Computed values

Compound; Symmetry; System; Theory; Result; experimental value
L21 ScNi2Al; -; -; PBEsol; "calculated density 5.88 g/cm³; energy relative to competing phases -6 meV per atom; density of states at the Fermi level 0.56 per eV per atom"; -
LiTaSiO5; C2/c; -; r2SCAN; "calculated density 5.14 g/cm³; energy relative to competing phases 6 meV per atom; E_coh per atom 6.53 eV per atom"; -
Heusler MgNi2Sb; -; -; LDA; "calculated density 8.00 g/cm³; energy relative to competing phases 74 meV per atom; density of states at the Fermi level 0.39 per eV per atom"; -
Y4Sb3Se; Cmmm; -; r2SCAN; "calculated density 5.83 g/cm³; energy relative to competing phases 5 meV per atom; E_coh per atom 4.90 eV per atom; density of states at the Fermi level 0.24 per eV per atom"; -
2H-BaMnO3; P63/mmc; -; r2SCAN+U; "calculated density 5.83 g/cm³; energy relative to competing phases -25 meV per atom"; BaMnO3 (β, hexagonal, P63/mmc): density 6.11 g/cm³ (X-ray density)
CeCuZnP2; P3m1; -; r2SCAN; "calculated density 5.82 g/cm³; energy relative to competing phases -11 meV per atom; E_coh per atom 4.11 eV per atom; density of states at the Fermi level 0.11 per eV per atom"; -
La3Te2S; P-3m1; -; r2SCAN; "calculated density 6.26 g/cm³; energy relative to competing phases 23 meV per atom; E_coh per atom 5.22 eV per atom; density of states at the Fermi level 0.68 per eV per atom"; -
MoGa26As27; F-43m; -; r2SCAN; "calculated density 5.30 g/cm³; energy relative to competing phases 45 meV per atom; E_coh per atom 3.31 eV per atom; density of states at the Fermi level 0.00 per eV per atom"; -
CuZn2AlSe4; I-4; -; r2SCAN; "calculated density 5.03 g/cm³; energy relative to competing phases 2 meV per atom; E_coh per atom 3.37 eV per atom"; -
Ca3SnTe4; P4/mmm; -; r2SCAN; "calculated density 4.77 g/cm³; energy relative to competing phases 11 meV per atom; E_coh per atom 3.82 eV per atom"; -
Zr3Co; P-3m1; -; r2SCAN; "calculated density 6.64 g/cm³; energy relative to competing phases 307 meV per atom; E_coh per atom 5.30 eV per atom; density of states at the Fermi level 0.83 per eV per atom"; Zr3Co (PuBr3 (BRe3) type, Cmcm): density 7.07 g/cm³
ZrTa63N64; Fm-3m; spin-unpolarized; r2SCAN; "calculated density 15.00 g/cm³; E_coh per atom 7.36 eV per atom; density of states at the Fermi level 0.315 per eV per atom"; -
Zn8Sc15SbO32; R-3m; -; HSE06; "calculated density 4.50 g/cm³; energy relative to competing phases 67 meV per atom"; -
In5As3S3; Pmm2; -; r2SCAN+rVV10; "calculated density 4.83 g/cm³; energy relative to competing phases 55 meV per atom; E_coh per atom 3.37 eV per atom"; -
Tm2RuCd2; I4/mmm; -; r2SCAN; "calculated density 10.20 g/cm³; energy relative to competing phases -6 meV per atom; density of states at the Fermi level 0.38 per eV per atom"; -
NaSmCoWO6; P21; -; r2SCAN+rVV10; "calculated density 7.38 g/cm³; energy relative to competing phases 6 meV per atom"; -